compound; space group; case; functional; remark; result
Ti (titanium); P6_3/mmc, no. 194; randomly distributed H interstitials, N_defects/N_sites = 3.1/100; LDA on PBEsol geometries; -; N(EF) 1.1 states/(eV atom)
near-interface Si dangling bond with three Si back-bonds at HfO2/Si(001); -; d = 0.7 Å into Si, interface 2: lower Si(001)/HfO2; HSE06; one site in one model; "net spin moment, q = -1 0.00 μ_B; nearest-neighbor distance of the Si atom, to Si, charge state -1 2.354 angstrom; IAO-based partial atomic charge on Si at total charge -1 -0.39 e"
gaseous MoO2(OMe)2⁺; -; doublet, cation of: dimethoxodioxomolybdenum; ωB97X-D3(BJ); -; "minimum center–ligand bond length r(Mo–O) 1.645 angstrom; longest Mo–O distance from the central atom to a ligand 1.851 angstrom; θ_min(O–Mo–O) 103 degrees; largest O–Mo–O bond angle 111 degrees"
amorphous InGaZnO4; -; "Ga atom (bonded to 4 O; to 5 O without the defect; 2.51 Å from the defect) at interstitial H (charge -1; as a hydroxyl; nearest metals Zn at 2.4 Å, Ga at 2.5 Å, Ga at 2.5 Å, In at 2.7 Å and Zn at 3.2 Å)"; LAK on r²SCAN geometries; "such values missed their lab check; a learned potential made the glass; metals trap two of the electrons, and in HSE06 such forms are almost never as stable as charge +1; includes a lasting rearrangement of the glass"; gallium-71 quadrupolar coupling C_Q 7.7 MHz
Al2O3 on Al0.25Ga0.75N(0001); -; "N atom (bonded to 3 Al at 1.77 to 1.82 Å; 0.2 Å from the defect's centre; 1.0 Å into the amorphous Al2O3 from the interface at the N face (000-1) of Al0.25Ga0.75N) at an O vacancy (charge 0; 1.1 Å into the amorphous Al2O3 from the interface at the N face (000-1) of Al0.25Ga0.75N) in a stack"; HSE06 ΔSCF; "atoms' shifts narrowly missed their lab check; one small model of the interface; the glass has partly ordered; atoms move off their sites; includes this model's interface dipole"; EB(N 1s) − ⟨EB⟩(N 1s inside defect-free Al0.25Ga0.75N) -1.62 eV
bare C54-TiSi2(001); -; "MoO2Cl2 adsorbed on a full inhibitor layer of acetylacetone (enol) (bound by Hacac → C5H7O2* + H*; 2.6 per nm²), 1.57 nm² cell, gas at 10 Pa"; transition-state theory on rev-vdW-DF2//r²SCAN+rVV10; "not checked against measurements; the adsorbed precursor is ionized, so this holds only at about one per cell; the slab has a lower form; with estimated vibrations"; log10 θeq of the intact molecule at 400 °C, neglecting reactions -6.8
otherwise clean GaAs(110); -; "reaction Ga(CH3)2* → GaCH3* + CH3* (decomposition of an adsorbed fragment; the group's CH3 moves to a surface Ga atom that is bonded to its site, and its Ga atom bonds to a surface As atom that is two bonds from its site) at two bonded surface atoms (Ga-CH3 and As-Ga(CH3)2), 1.35 nm² cell"; rev-vdW-DF2//r²SCAN+rVV10; "r2SCAN+rVV10 missed its lab check on barriers; a lower path may exist"; "forward reaction barrier, Ea,fwd 0.72 eV; barrier for the reverse reaction 0.49 eV"
a regular O atom near the interface of amorphous Al2O3 on ZnO(11-20); -; 3.5 Å into the amorphous Al2O3 from interface 2, total charge +1, reaction: O-H → H on another O, sought towards the channel's middle; r2SCAN; "one path at one site in one model; the bonds that change differ from those named; only H's modes are counted; not checked against measurements"; "ZPE correction to the forward barrier (H) -0.143 eV; ΔZPE of the forward barrier for D -0.101 eV; ΔE_ZPE,rev (H) -0.097 eV; zero-point correction to the reverse barrier with deuterium -0.068 eV; ZPE(final state) − ZPE(initial state), H isotope -0.046 eV; reaction ZPE change, products minus reactants, with D -0.033 eV"
single Mo adatom on one layer of pseudomorphic Pt on Ru(0001); -; -; r²SCAN+rVV10; "this method missed its lab check on metal adatoms; the added element's arrangement is assumed"; Eb of the adatom relative to the free atom (negative = bound) -3.357 eV
BC adsorbed on the Ni/Si-terminated NiSi(111) surface; -; -; r²SCAN+rVV10//rev-vdW-DF2; the same calculation in rev-vdW-DF2 missed its lab check; ΔEf (vs. BH3(g), CH4(g), H2(g)) 0.93 eV
gas-phase dissociative ionization e⁻ + ZnH(OtBu) → Zn(OtBu)⁺ + H + 2 e⁻; -; -; ωB97M-V//ωB97X-D3(BJ); not checked against measurements; minimum energy thermochemically required for the reaction at 0 K 11.50 eV
substitutional Pt at the Ta site 4.0 Å below the Al-terminated Al3Ta(110) surface; -; -; rev-vdW-DF2; this method missed its lab check on pure metals; energy to replace one tantalum atom with platinum using the elemental solids as reservoirs -0.29 eV
amorphous Ga2O3; -; "O atom (neighbours Ga at 1.83 Å (which has 4 O), Ga at 1.84 Å (4 O), Ga at 1.90 Å (3 O); 2.99 Å from the defect) at an O vacancy holding one H (charge 0; as H on metal; the missing O was bonded to 4 Ga; nearest metals Ga at 1.6 Å, Ga at 2.0 Å, Ga at 2.2 Å, Ga at 2.2 Å and Ga at 3.3 Å)"; HSE06 on r²SCAN geometries; "a learned potential made the glass; it may ionize in a larger cell; this form is never the stable one in HSE06"; "s contribution to the local spin moment in the PAW sphere 0.012 electrons; p-projected spin density integrated over the atomic PAW sphere 0.041 electrons"
gaseous SiClBr; -; name: bromochlorosilylene; PBE0-D3(BJ)//ωB97X-D3(BJ); -; "IP_vert 9.70 eV; ionization energy (adiabatic) 9.27 eV"
diamond-cubic Ge; Fd-3m; Sn on Ge's site next to interstitial H, net spin 1 μB at charge 0 and 0 μB at charge -1; HSE06; "one charge is never the lowest (negative U); such values missed their lab check"; "emission FWHM at 0 K for electron capture in charge state 0 0.09 eV; full width at half maximum of the emission band at 0 K for hole capture at charge -1 0.07 eV"
dehydrated surface of amorphous SiO2 bearing strained, exposed Si centers and 1.4 free OH groups per square nanometer; -; reaction O-H* + GeCl4 → O-GeCl3* + HCl, slab cell with a surface area of 1.45 nm²; rev-vdW-DF2//r²SCAN+rVV10; "not checked against measurements; one patch of a glass that a learned potential made; the slab has a lower form"; "reaction energy to the adsorbed products, relative to the separated reactants -0.26 eV; E(separated products) − E(separated reactants) 0.00 eV; product desorption energy 0.26 eV"
amorphous GaZnO_x (Ga/Zn = 1/2); -; "Ga atom (neighbours O at 1.80, 1.85, 1.86 and 1.87 Å; nearest metal Zn at 2.72 Å), defect-free, melt-quenched sample 2"; r2SCAN; "not checked against measurements; a learned potential made the glass"; initial-state Ga 1s core-level binding energy shift relative to the Ga average in the defect-free film -0.63 eV
monoclinic hafnium dioxide; -; pair made of Si substituting for Hf and an O vacancy defect, charge state +2, on 3-fold and 4-fold coordinated O sites, C1 symmetry; RPBE at r²SCAN's lattice; -; mean Si–O distance (defect Si to 4 O neighbours) 1.697 angstrom
reactant complex of the gas-phase reaction Al(CH3CH(CH3)O)(CH3)2 + Si(OH)2(OSiH3)2 → Al(OSi(OH)(OSiH3)2)(CH3CH(CH3)O)(CH3) + CH4; -; "singlet; second reactant: a molecular model of a geminal silanol; surface modeled: silica"; ωB97X-D3(BJ); -; "r(H–C) for the bond made in the reaction 2.87 angstrom; Mayer bond order of the new H–C bond made by the reaction 0.00"
surface-bound AlH2(hfacac) on Cu(111); -; hfac: hexafluoroacetylacetonate; detailed balance with unit sticking on rev-vdW-DF2; "this method missed its lab check on binding energies; a bond is so stretched that an adsorbate may be little more than its pieces"; "desorption rate constant at 200 °C, log10(k/s⁻¹) 3.3; desorption rate constant at 300 °C, log10(k/s⁻¹) 5.9; desorption rate constant at 400 °C, log10(k/s⁻¹) 7.6"
reaction cyclo[C(CH2CH3)CH2CH2CHCH]* → EtCpH* + H* on Ni(111); -; EtCpH: 1-ethylcyclopentadiene; harmonic transition-state theory on optB88-vdW//rev-vdW-DF2; the same calculation in rev-vdW-DF2 missed its lab check on barriers; "log10(k1/s⁻¹), forward step, T = 200 °C 9.3; log10(k1/s⁻¹), forward step, T = 300 °C 9.9; log10(k1/s⁻¹), forward step, T = 400 °C 10.3; lg(k_rev/s⁻¹) at 300 °C, site-normalised, unit coverages 7.3"
otherwise H-covered 2×1 Si(001) under an in-plane strain of +1.5%; -; reaction Cl* + H* → HCl(g) (recombinative desorption) at neighbouring atoms of two dimers in one row (Si-Cl and Si-H), lateral cell area of 2.44 nm²; rev-vdW-DF2//r²SCAN+rVV10; not checked against measurements; "reaction energy including product desorption 3.08 eV; reaction energy to the adsorbed products, before desorption 2.87 eV; E_des of the gaseous product 0.21 eV"
the gas-phase dissociation WS2⁻ → WS + S⁻; -; -; ωB97M-V//ωB97X-D3(BJ); "not checked against measurements; a ground state's spin is unsure"; dissociation energy at 0 K 5.46 eV
Al3Ti; I4/mmm; Ti on Al's site, the 2b Al site, D022 structure; RPBE + dilute-defect thermodynamics; not checked against measurements; low-temperature effective formation energy at exact stoichiometry 1.20 eV